Formula	Symmetry	System	Theory	Bader charge of Rh (ground state) [e]
monoclinic HfO2	P21/c	interstitial Rh, charge -1, atom: Rh with 4 O at 2.02 to 2.50 Å and 5 Hf at 2.55 to 2.83 Å, part of the defect	r2SCAN meta-GGA	-0.22